Sn₂Li₂Na in P4/mbm, tetragonal
functional: r²SCAN
E_f: -0.30 eV/atom

LuHgSeBr in Cmcm
functional: r2SCAN+D4, averaged at 300 K
⟨m_h*⟩: 0.61 m₀

Pd₂LaSi₂ in I4/mmm, tetragonal
functional: r2SCAN+rVV10
E_f: -0.97 eV/atom

2H-SnS₂ in P3̄m1, trigonal
functional: HSE06+D3
E_f: -0.52 eV/atom
experiment: formation enthalpy -153.6 kJ/mol (298 K)

InLi₃O₃ in P3̄1m, trigonal
functional: HSE06
calculated band gap: 4.69 eV

Ga₃Re in Pnma, orthorhombic
functional: r²SCAN
atomic volume: 16.1 Å^3/atom

ε-TiH₂ in I4/mmm, tetragonal
functional: time-dependent r2SCAN
main EELS peak energy (TDDFT): 21.1 eV

TiNaON in Pbcm, orthorhombic
functional: HSE06
calculated band gap: 0.95 eV